hexagonal Mn3Ga, tungsten-for-gallium substitution, 1-in-6 replacement | rMS-RPBEl (remark: not the ground state; doubtful: it includes the strain energy of another functional's geometry) | substitution energy 1.26 eV
GeBi2Sb2Te7 (space group P-3m1), neutral antimony vacancy, pure-element reservoirs, 36-atom supercell | PET-OMat-S (machine-learned potential) (remark: doubtful: it includes the strain energy of another functional's geometry) | formation energy E_f 1.11 eV
Ti2Rh5Si (space group Pbam) | MS-PBEl | density of electronic states g(E) within roughly 0.4 eV on either side of the Fermi level 0.379 states/eV per atom
Ba2LaTaO6 (space group C2/m), lead-for-tantalum substitution, 1-in-4 replacement | MS1 | calculated widest gap in the density of states around EF 2.785 eV | calculated HOMO-LUMO energy gap ΔEHL 0.000 eV
AgZn2AlO4 (space group I-42m), lead-for-aluminum substitution, 1-in-4 replacement | r²SCAN (remark: doubtful: the moment doesn't fit the electron count, so bands are partly filled on this k-mesh) | total spin moment per cell 0.780 μB | largest local magnetic moment (spin contribution) 0.113 μB
CdBe2Se3 (space group Cc) | PBEsol | effective mass of electrons 0.19 m0
BaSrMgIn (space group F-43m), (110) face, 5.8-Å-thick slab | r²SCAN | surface energy γ 0.46 J/m2
B2 RuAl, antimony-for-aluminum substitution, 25% Sb substitution | HSE06 | density of electronic states g(E) within roughly 0.4 eV on either side of the Fermi level 0.253 states/eV per atom
Ca2SnO4 (space group Imma), gallium-for-tin substitution, 1-in-4 replacement | PBEsol (remark: doubtful: the moment doesn't fit the electron count, so bands are partly filled on this k-mesh) | total spin moment per cell 0.662 μB | largest local magnetic moment (spin contribution) 0.100 μB
Ta5Sb4 (space group I4/m), (001) face, 7.0-Å-thick slab | HISS | density of electronic states g(E) within roughly 0.2 eV on either side of the Fermi level 0.553 states/eV per atom
wurtzite-stannite Cu2ZnSnS4, cadmium-for-zinc substitution, 1-in-4 replacement | r²SCAN | calculated widest gap in the density of states around EF 0.649 eV | calculated HOMO-LUMO energy gap ΔEHL 0.371 eV
HfTiCu, (110) slab, thickness t ≈ 11 Å | PBEsol | WF 4.03 eV
CoNi2Zn (space group I4/mmm), iridium-for-cobalt substitution, 1-in-8 replacement | PBEsol+DMFT | highest long-lived on-site d-electron moment in the paramagnetic (PM) phase 1.426 μB | maximum short-time (τ = 0) d-shell moment 1.749 μB
Hf3Ta4NbC8 (space group P2/m), neutral carbon vacancy (next to 3 Hf and 3 Ta), pure-element reservoirs, 32-atom supercell | HSE06 (remark: doubtful: it includes the strain energy of another functional's geometry) | formation energy E_f 1.28 eV
In2CoNiSb2 (space group R3m), (11-20) face, 6.5-Å-thick slab | HSE06 | density of electronic states g(E) within roughly 0.2 eV on either side of the Fermi level 0.516 states/eV per atom
Ti2Nb2CN3 (space group P4mm), (110) face, 10.8-Å-thick slab | PBEsol | WF 3.29 eV